Calculated properties

| compound | space group | system | functional | remark | result |
|---|---|---|---|---|---|
| Zr5CuPb3 | P63/mcm | pressurized to 1 GPa | PBE | - | unit cell dimension a 8.758 Å; cell length c 5.935 Å; mass density 9.616 g/cm^3; ⟨dNN⟩ 2.858 Å; shortest Cu–neighbor distance in the first coordination shell 2.707 Å; maximum first-shell Cu–neighbour separation r_max 2.967 Å |
| LiAuF6 | R-3 | +1.6% biaxial strain in the (0001) plane, other dimensions held | PBEsol | without LO-TO splitting | highest phonon wavenumber at q = 0 (without LO–TO splitting) 613 cm-1 |
| Al5PAs4 | R3m | +1% biaxial strain in the (0001) plane | RPBE | - | conduction-band effective mass 0.33 m_e |
| Mg3ZnO4 | Cmmm | - | PBE | - | formation energy from the elements -2.33 eV per atom |
| MgCoO2 | R-3m | pressurized to 2 GPa | PBEsol | - | DOS at EF 0.662 states/eV per atom; mean Fermi velocity ⟨vF⟩ 1.463 10⁵ m/s; spin polarization P close to the Fermi level -100 %; maximum local spin moment 2.498 μB |
| cooperite (platinous sulfide) | - | +2% (001) biaxial strain, out-of-plane dimension fixed | PBEsol | - | ⟨dNN⟩ 2.332 Å; shortest Pt–neighbor distance in the first coordination shell 2.332 Å; maximum first-shell Pt–neighbour separation r_max 2.332 Å |
| Ga2AlAs2Sb | I-4m2 | +1% (001) biaxial strain, out-of-plane dimension fixed | PBE | - | lowest optical-branch frequency at the BZ center (negative for an imaginary mode) 58.77 cm-1 |
| Ti3CrMo2N6 | P-6 | - | RPBE | - | DOS within ~0.4 eV of EF 0.292 states/eV per atom; spin polarization P close to the Fermi level 29.41 %; maximum local spin moment 0.712 μB |
| InGa3Al2N6 | P3m1 | - | PBE | - | unit cell dimension a 3.242 Å; cell length c 15.90 Å; mass density 5.301 g/cm^3; ⟨dNN⟩ 1.953 Å |
| Li6CoMnN4 | I222 | biaxially strained by +1.5% in the (001) plane | PBEsol | doubtful | maximum first-shell Li–neighbour separation r_max 2.435 Å; out-of-plane strain ε⊥ for the (001) orientation -0.216 % |
| BaSrRu2O6 | Fm-3m | biaxially strained by -1.5% in the (111) plane | r2SCAN | - | calculated E_gap 0.00 eV |
| aluminum orthotantalate | I-4m2 | - | LAK | - | calculated E_gap 2.92 eV |